Compound, System, Theory, Remark, Relative weight of the specified vibration in the band [%]
α-cristobalite SiO2(101) with a single-silanol density of 4.9 nm⁻², "band of the bend of NH bonded to C and Hf (the lower in wavenumber of 2 such; one mode per cell) at the reacting site after the step O-HfCl3* + MeNH2 → O-HfCl2(NHMe)* + HCl (earlier: HfCl4 binds at O-H and loses Cl as HCl), cell covering 1.6 square nanometres", r2SCAN+rVV10, "the product may have lower forms; less sure, as it couples to atoms that were held", 68